With MEAM (force field), we obtain for VPt (P4/mmm) (+1% uniaxial strain along [001]) an E$_{strained}$ − E$_{unstrained}$ of 2.156 meV atom⁻¹ and a stress along the uniaxial loading direction (positive for tension) of 4.581 GPa.

With GFN1-xTB (tight binding), we obtain for ordered Si$_{0.5}$Sn$_{0.5}$ (#166) (+0.5% uniaxial strain along [0001]) an E$_{strained}$ − E$_{unstrained}$ of 0.197 meV atom⁻¹ and a stress along the uniaxial loading direction (positive for tension) of 0.427 GPa.

With PET-OMat-S (machine-learned potential), we obtain for tungsten diphosphide (#12) (+3% biaxial strain in the (100) plane) an E$_{strained}$ − E$_{unstrained}$ of 27.23 meV atom⁻¹ and an average in-plane stress (tensile positive) of 9.424 GPa.

Calculations on Na$_{2}$LiRhH$_{6}$ (#164) (-0.8% biaxial strain in the (0001) plane) with GGA-PBEsol yield an E$_{strained}$ − E$_{unstrained}$ of 0.317 meV atom⁻¹ and an average in-plane stress (tensile positive) of -0.524 GPa.

With r²SCAN, we obtain for ordered Mg$_{0.25}$Zn$_{0.75}$Se$_{0.5}$Te$_{0.5}$ (#156) (-2.4% biaxial strain in the (0001) plane) an E$_{strained}$ − E$_{unstrained}$ of 10.07 meV atom⁻¹ and an average in-plane stress (tensile positive) of -2.610 GPa.

Calculations on ordered Mg$_{0.5}$Zn$_{0.5}$BeS$_{2}$ (#111) (+2% biaxial strain in the (001) plane, other dimensions held) with r²SCAN yield an E$_{strained}$ − E$_{unstrained}$ of 7.391 meV atom⁻¹ and an average in-plane stress (tensile positive) of 3.230 GPa.

With r2SCAN+D3(BJ), we obtain for 2H-tungsten diselenide (+1.2% shear strain between [11-20] and [1-100]) an E$_{strained}$ − E$_{unstrained}$ of 0.748 meV atom⁻¹ and a shear stress of 0.971 GPa.

With GGA-PBEsol, we obtain for CsNa$_{2}$BiBr$_{6}$ (#146) (-1.2% biaxial strain in the (0001) plane) an E$_{strained}$ − E$_{unstrained}$ of 0.721 meV atom⁻¹ and an average in-plane stress (tensile positive) of -0.284 GPa.

With PET-OMAD-S+D3(BJ) (machine-learned potential), we obtain for Ba$_{3}$Lu$_{4}$O$_{9}$ (#155) (+3.6% shear strain between [11-20] and [1-100]) an E$_{strained}$ − E$_{unstrained}$ of 1.380 meV atom⁻¹ and a shear stress of 1.392 GPa.

Calculations on β-cristobalite SiO2 (I-42d) (+1% uniaxial strain along [110]) with PET-MAD-S 1.6+D3(BJ) (machine-learned potential) yield an E$_{strained}$ − E$_{unstrained}$ of 0.428 meV atom⁻¹ and a stress along the uniaxial loading direction (positive for tension) of 0.852 GPa.

With GGA-PBEsol, we obtain for CsK2RbAu2P2 (Pm, monoclinic) (under biaxial strain of +1% in the (001) plane) an E$_{strained}$ − E$_{unstrained}$ of 0.377 meV atom⁻¹ and an average in-plane stress (tensile positive) of 0.198 GPa.

Calculations on ordered Ba$_{0.5}$Sr$_{0.5}$Mg$_{2}$Ag$_{3}$ (#191) (+4.5% biaxial strain in the (10-10) plane, other dimensions held) with PET-OMAD-S (machine-learned potential) yield an E$_{strained}$ − E$_{unstrained}$ of 28.03 meV atom⁻¹ and an average in-plane stress (tensile positive) of 3.941 GPa.

With r²SCAN, we obtain for Mg$_{2}$SnS$_{3}$O (#8) (+1.8% shear strain between [001] and [010]) an E$_{strained}$ − E$_{unstrained}$ of 0.443 meV atom⁻¹ and a shear stress of 0.368 GPa.

With PET-OMat-S (machine-learned potential), we obtain for GaAl4N2P3 (I-4m2) (-1.6% biaxial strain in the (001) plane) an E$_{strained}$ − E$_{unstrained}$ of 3.736 meV atom⁻¹ and an average in-plane stress (tensile positive) of -2.395 GPa.

Calculations on RuAsP (#31) (+3% biaxial strain in the (001) plane, other dimensions held) with BEEF-vdW yield an E$_{strained}$ − E$_{unstrained}$ of 31.76 meV atom⁻¹ and an average in-plane stress (tensile positive) of 9.992 GPa.

Calculations on hexagonal diamond Si (P63/mmc) (-1% biaxial strain in the (11-20) plane) with r²SCAN yield an E$_{strained}$ − E$_{unstrained}$ of 2.905 meV atom⁻¹ and an average in-plane stress (tensile positive) of -2.334 GPa.

With PET-MAD-S 1.6 (machine-learned potential), we obtain for Zr$_{2}$CoSi$_{2}$ (#12) (-0.8% uniaxial strain along [010]) an E$_{strained}$ − E$_{unstrained}$ of 0.508 meV atom⁻¹ and a stress along the uniaxial loading direction (positive for tension) of -1.258 GPa.

With MACE-MPA-0 (machine-learned potential), we obtain for 3C-silicon carbide (#216) (+0.5% biaxial strain in the (111) plane) an E$_{strained}$ − E$_{unstrained}$ of 0.934 meV atom⁻¹ and an average in-plane stress (tensile positive) of 2.812 GPa.

With MACE-MPA-0 (machine-learned potential), we obtain for ordered Sn$_{0.5}$Ge$_{0.5}$S$_{0.5}$Te$_{0.5}$ (#160) (+2.4% biaxial strain in the (0001) plane, other dimensions held) an E$_{strained}$ − E$_{unstrained}$ of 8.636 meV atom⁻¹ and an average in-plane stress (tensile positive) of 2.008 GPa.

With r²SCAN, we obtain for zirconium germanate (#141) (+0.5% biaxial strain in the (001) plane) an E$_{strained}$ − E$_{unstrained}$ of 0.642 meV atom⁻¹ and an average in-plane stress (tensile positive) of 1.731 GPa.

Calculations on ordered Ge$_{0.75}$Si$_{0.25}$ (#51) (-1.5% biaxial strain in the (010) plane) with rVV10 yield an E$_{strained}$ − E$_{unstrained}$ of 4.773 meV atom⁻¹ and an average in-plane stress (tensile positive) of -2.313 GPa.

With r²SCAN, we obtain for MgCu$_{2}$HfTe$_{4}$ (#121) (-2% biaxial strain in the (001) plane) an E$_{strained}$ − E$_{unstrained}$ of 3.962 meV atom⁻¹ and an average in-plane stress (tensile positive) of -1.075 GPa.

With r²SCAN, we obtain for palladium tetrafluoride (#43) (+0.8% biaxial strain in the (001) plane) an E$_{strained}$ − E$_{unstrained}$ of 0.474 meV atom⁻¹ and an average in-plane stress (tensile positive) of 0.761 GPa.

Calculations on Ba$_{2}$CaZn$_{3}$O$_{3}$S$_{3}$ (#146) (-4.5% biaxial strain in the (0001) plane, other dimensions held) with MACE-MPA-0 (machine-learned potential) yield an E$_{strained}$ − E$_{unstrained}$ of 40.67 meV atom⁻¹ and an average in-plane stress (tensile positive) of -7.811 GPa.

Calculations on Ta$_{6}$O (#12) (-2.4% biaxial strain in the (001) plane) with SevenNet-0 (machine-learned potential) yield an E$_{strained}$ − E$_{unstrained}$ of 9.624 meV atom⁻¹ and an average in-plane stress (tensile positive) of -4.163 GPa.

With GGA-PBEsol, we obtain for rock-salt tantalum carbide (#225) (+1.6% biaxial strain in the (110) plane) (remark: doubtful) an E$_{strained}$ − E$_{unstrained}$ of 11.39 meV atom⁻¹.

Calculations on Ba3Ti2O7 (Fmm2) (-2.25% uniaxial strain along [010]) with r2SCAN+D3(BJ)+SOC yield an E$_{strained}$ − E$_{unstrained}$ of 3.918 meV atom⁻¹ and a stress along the uniaxial loading direction (positive for tension) of -3.961 GPa.

Calculations on Rb$_{2}$K$_{2}$BeAsP (#160) (-2% uniaxial strain along [11-20]) with PET-OMat-S (machine-learned potential) yield an E$_{strained}$ − E$_{unstrained}$ of 1.063 meV atom⁻¹ and a stress along the uniaxial loading direction (positive for tension) of -0.461 GPa.

Calculations on ordered ZrMoAl$_{0.75}$Ga$_{0.25}$ (#38) (+2.4% biaxial strain in the (001) plane, other dimensions held) with HSE (remark: doubtful) yield an E$_{strained}$ − E$_{unstrained}$ of 22.54 meV atom⁻¹.

With r²SCAN, we obtain for ordered In$_{0.25}$Al$_{0.75}$N (#156) (+0.8% biaxial strain in the (0001) plane) an E$_{strained}$ − E$_{unstrained}$ of 1.691 meV atom⁻¹ and an average in-plane stress (tensile positive) of 3.071 GPa.

With GFN1-xTB (tight binding), we obtain for wurtzite boron phosphide (-3.6% uniaxial strain along [0001], other dimensions held) an E$_{strained}$ − E$_{unstrained}$ of 21.90 meV atom⁻¹ and a stress along the uniaxial loading direction (positive for tension) of -16.91 GPa.

With r2SCAN+D3(BJ), we obtain for Ca$_{2}$AsPS$_{6}$ (#146) (-0.5% biaxial strain in the (0001) plane) an E$_{strained}$ − E$_{unstrained}$ of 0.349 meV atom⁻¹ and an average in-plane stress (tensile positive) of -0.466 GPa.